First-principles data

Task: estimate the r²SCAN result for C impurity at the Σ5 (210)[001] symmetric tilt grain boundary in face-centered cubic Cu (substituting for Cu 1.1 Å from the boundary plane, one solute atom per 0.86 nm²) (remark: this method missed its lab check).
Answer: segregation energy relative to an interstitial site in bulk Cu (negative = favorable segregation) -0.48 eV